DFT results

amorphous-phase InGaZnO₄, O atom (bonded to 2 Ga and 2 Zn at 1.88 to 2.26 Å), quenched, defect-free, sample ID 5 by LAK on r²SCAN geometries (remark: such values missed their lab check; a learned potential made the glass) -> ¹⁷O quadrupolar coupling constant C_Q -3.28 MHz